Computed values

crystal & system & theory & remark & initial-state La 3d ΔBE referenced to the defect-free host (1 atom, distance to defect center 3.4 Å, algebraic minimum over 2 nonequivalent sites at that distance) [eV] & La 3d BE shift vs. defect-free bulk in the initial-state approximation (single atom 3.4 Å from the defect centre, higher-valued of 2 environments at this distance) [eV] & initial-state La 3d core-level binding energy shift relative to the pristine crystal, averaged over 2 atoms at 4.7 Å from the defect center (lower value of 2 inequivalent site types at that distance) [eV] & La 3d BE(defective) − BE(pristine), initial state only, 2-atom mean for the higher-valued of 2 kinds of site at 4.7 Å from the defect centre [eV] \\
\hline
A-type lanthanum oxide & $\mathrm{Si_{La}}$-$\mathrm{Si_{La}}$ associate, in the q = 0 charge state & r2SCAN & such values missed their lab check, which had only other elements & -0.01 & 0.05 & 0.05 & 0.09 \\